DFT results

- (100) AgIn surface (P2$_1$/m, no. 11), 6.5 Å thick: PBEsol work function 4.1 eV